Computed values

| formula | symmetry | system | functional | remark | result |
|---|---|---|---|---|---|
| zircon-type O₄SiZr | - | oxygen divacancy (Va_{O}–Va_{O}), charge +1, spin 1/2, about C2v symmetry, nucleus: O with 1 Si at 1.63 Å and 2 Zr at 2.05 to 2.29 Å, 5.52 Å from the atom with the most spin, mean of 2 alike | DD-PBE0 on HSE06 geometries | - | isotropic hyperfine parameter a for ¹⁷O -5.96 MHz; electron–nuclear dipolar coupling constant T for ¹⁷O (A∥ = A_iso + 2T) -0.48 MHz; quadrupolar coupling constant χ of oxygen-17 -3.04 MHz; local spin population from Voronoi analysis 0.003 electrons |
| NiSi | Pnma | F-O pair (F off-centre on a vacant Si site and O off-centre on a vacant Ni site), MnP type structure, 96-site supercell, 4.93 Å apart, on lattice sites 3.75 Å apart, sharing no host neighbours, F beside 3 Ni, O beside 3 Si | RPBE on rescaled r2SCAN geometries | not checked against measurements; may include binding to the vacancies beside the guests; the interaction reaches far, so further shells and periodic images may matter | binding energy (positive for attraction) 0.091 eV |
| reaction H2* + I* → HI* + H* on Si-terminated ZrSi2(021) (axes c < a < b) | - | - | RPBE//rev-vdW-DF2 | not checked against measurements | reaction energy at infinite separation of the adsorbed species 0.91 eV |
| Si | - | substitutional Bi adjacent to substitutional C (Bi_{Si}–C_{Si}), lowest formation energy configuration for each q | DD-r2SCAN | - | (+1/0) CTL above the VBM 0.66 eV; ∂(ε(+1/0) − E_VBM)/∂P 8 meV/GPa; pressure coefficient of EC − ε(+1/0) -25 meV/GPa |
| amorphous In-Ga-Zn-O (In:Ga:Zn = 1:1:2) | - | O atom (neighbours Ga at 1.91 Å (which has 4 O), Zn at 1.94 Å (4 O), Zn at 1.99 Å (3 O), Zn at 2.13 Å (4 O); 2.28 Å from the defect) at an O vacancy (charge +2; the missing O was bonded to 1 Ga and 3 Zn; nearest metals Zn at 2.2 Å, Zn at 2.3 Å, Zn at 2.3 Å, Ga at 2.7 Å and Zn at 3.2 Å) | r2SCAN ΔSCF | not checked against measurements; a learned potential made the glass; without the cell's charged background, about 0.2 eV higher per unit of positive charge | XPS chemical shift ΔEb of the O 1s level relative to its mean in the defect-free film 0.72 eV |
| amorphous In-Ga-Zn oxide (In:Ga:Zn = 1:1:4) | - | H atom (neighbours Ga at 1.68 Å (which has 4 O), Zn at 1.71 Å (4 O), Zn at 2.20 Å (4 O); nearest O at 2.38 and 2.41 Å) at an O vacancy holding one H (charge 0; as H on metal; the missing O was bonded to 2 Ga and 2 Zn; nearest metals Ga at 1.8 Å, Zn at 1.8 Å, Zn at 2.5 Å, Ga at 2.6 Å and Zn at 3.3 Å) | HSE06 on r2SCAN geometries | not checked against measurements; a learned potential made the glass; it may ionize in a larger cell; this form is never the stable one in HSE06 | ¹H isotropic hyperfine coupling constant 6.6 MHz; principal ¹H hyperfine coupling constant of least magnitude 5.4 MHz; second-strongest principal hyperfine coupling to the hydrogen-1 nucleus 5.9 MHz; ¹H hyperfine coupling tensor principal component (largest in magnitude) 8.6 MHz |
| PTa | I4₁md | free-standing 1.57 nm diameter [110] nanowire, 58-atom Ta₂₉P₂₉ repeat unit | DFT-r2SCAN | partly reconstructed from the ideal cut; magnetic here, unlike the bulk, perhaps spuriously | average relaxation-induced bond strain with respect to the ideal as-cut geometry -0.3 %; largest center-to-center distance between atoms across the nanowire 15.0 Å |
| breaking of the Si-O bond in a cluster model of SiO₂, Si(OSiH₃)(OH)₂-OSiH₃, on reaction with F⁻ in the aqueous phase | - | 2 additional explicit H₂O, etchant at 1 mol L⁻¹, associative reaction path | PBE0-D3(BJ)/SMD//B3LYP-D4 | this method missed its lab check; the change with temperature is unreliable | per-bond log10 TST rate (rate in s⁻¹) for 1 M etchant at T = 80 °C 3.4 |
| single Mg atom adsorbed on Nb(110) | - | - | RPBE | the same calculation in r2SCAN+rVV10 missed its lab check on barriers | activation energy for adatom hopping along the easiest direction 0.080 eV |
| porous methylated silica glass (SiCOH) containing two CH3 groups per three Si (modeled by Si₂₇C₁₈O₄₅H₅₄) | - | reaction Si-O + CH3OH → Si-OCH3 + H-O of one molecule with one Si-O bond, representative scissile bond of 1.62 Å, attacked Si center bearing 3 O and 1 C, departing O 2-fold coordinated by Si with a bond angle of 139° | rev-vdW-DF2 on r2SCAN+rVV10 geometries | the same calculation in r2SCAN+rVV10 missed its lab check on reaction energies; the glass is a bond-switching model | ΔrE relative to the infinitely separated molecule and glass, negative if exoergic 0.16 eV |
| bare Mo(110) surface | - | band of the symmetric Mo-O stretch of OH bonded to three Mo (one mode per cell) at the reacting site after the step H2O → OH* + H* (H2O dissociates at a bond to H), slab model with a cell area of 1.1 nm² | rev-vdW-DF2 | not checked against measurements; the product may have lower forms | absolute IR intensity A per cell (E-field perpendicular to the surface) 0.5 km/mol |
| H interstitial in amorphous In-Ga-Mg-O (In:Ga:Mg = 1:1:1) | - | - | DFT-r2SCAN | a learned potential made the glass; not checked against measurements; leaves out levels buried in the valence band; some of its traps are shallow in r2SCAN, and may ionise in a larger cell | site-to-site standard deviation of the filled KS defect state, q = -1, hydroxyl plus two trapped electrons 0.41 eV |
| Q³ α-cristobalite SiO₂(101) surface (4.9 SiOH nm⁻²) | - | band of the bend of CH bonded to two C and Ru (mixed with the C-C stretch of CH bonded to two C and Ru; the 4th highest in wavenumber of 5 such; one mode per cell) at the reacting site before the step O-Ru(C5H5)* + H2O → O-Ru(OH)* + CpH (earlier: RuCp2 binds at O-H and loses Cp as CpH), slab model with a cell area of 1.6 nm² | r2SCAN+rVV10 | not checked against measurements | absolute IR intensity A per cell (E-field perpendicular to the surface) 0.0 km/mol |
| tetragonal GeO₂ | - | substitutional Y impurity at the Ge site (Y_{Ge}), charge +1, spin 1, about C2v symmetry, nucleus: Ge with 6 O at 1.79 to 1.94 Å, 1.94 Å from the atom with the most spin, mean of 2 alike | DFT-HSE06 | - | germanium-73 quadrupole coupling constant (QCC) 29.8 MHz; η_EFG 0.60; local spin population from Voronoi analysis -0.009 electrons; atomic s spin population ρs (PAW sphere) -0.003 electrons; spin-up minus spin-down p occupation in the atom's PAW sphere -0.007 electrons; d contribution to the site's PAW-sphere spin magnetisation -0.002 electrons |
| sapphire (Al₂O₃) | - | substitutional W impurity at the Al site (W_{Al}), spin magnetic moments of 1 and 0 μB in charge states -2 and -3, respectively | DD-r2SCAN | one charge is never the lowest (negative U); a lower state was found; such values missed their lab check | Franck–Condon energy EFC in final charge state -2, from the ground-state geometry of initial charge state -3 1.86 eV; Franck–Condon energy EFC in final charge state -3, from the ground-state geometry of initial charge state -2 1.65 eV |
| pristine Ti(0001) | - | ordered monolayer of the amine C8H19N (R-NH2 → RNH2*, R = octyl), molecular coverage 4.49 nm⁻², 1 per periodic cell | optB88-vdW on rev-vdW-DF2 geometries | not checked against measurements; r2SCAN+rVV10's magnetism here may be an artefact; noisy by about 0.05 eV | φ (uncoated substrate) 4.58 eV |